Computed values

[LDA] AlCsTe2 (I4/mcm), (101) facet, 13.9-Å-thick slab: electron affinity χ = 2.56 eV
[r2SCAN+SOC] Ga2RhSr6 (P31m), lead atom occupying a gallium lattice site, substitution level 1/6: substitution energy = -1.05 eV
[r2SCAN+rVV10] PdMnTe2 (R3m), phosphorus atom occupying a tellurium lattice site (next to 3 Mn and 1 Pd), substitution level 1/14: unit-cell parameter a = 4.104 angstrom, lattice parameter c = 20.85 angstrom, ⟨d⟩ from the doped site to its 4 NNs = 2.358 angstrom, ΔV_atom/V_atom = -1.115 %
[LDA] PtCoW (Imm2), (010) facet, 9.2-Å-thick slab (remark: doubtful: it includes the strain energy of another functional's geometry): surface energy = 3.74 J m-2
[BLYP] NiFe2 (Pnma), (100) facet, 10.0-Å-thick slab: near-Fermi-level density of states (DOS, window half-width ≈ 0.2 eV) = 0.910 states/eV per atom, DOS spin polarization near EF = -68.38 %, largest local spin magnetic moment μ_spin = 3.047 μB
[LDA] SnInAg14 (P4/mmm), neutral indium antisite on the silver site (site 2 of 5), simulation box of 32 atoms: near-Fermi-level density of states (DOS, window half-width ≈ 0.4 eV) = 0.296 states/eV per atom
[HSE06] In2Ag3Au8 (Cmmm), neutral silver antisite on the indium site, simulation box of 26 atoms: near-Fermi-level density of states (DOS, window half-width ≈ 0.4 eV) = 0.265 states/eV per atom
[LDA] InZn7Sr2 (P-4m2), neutral missing zinc atom (site 1 of 5), simulation box of 30 atoms: near-Fermi-level density of states (DOS, window half-width ≈ 0.4 eV) = 0.485 states/eV per atom
[TM] Ba4N2HBr (R-3m), (11-20) surface, 10.0 Å film: computed energy gap = 0.81 eV
[PBEsol] AlIn5As6 (P3m1), neutral missing indium atom (site 4 of 5), 36-atom supercell, referenced to the pure elements: E_form = 3.09 eV
[HSE06@PBE] Zn2Mg3CdTe6 (Cm): computed energy gap = 2.34 eV
[MS0] LuOBr (R-3m), nanosheet, layer number N = 1: ionization potential = 7.45 eV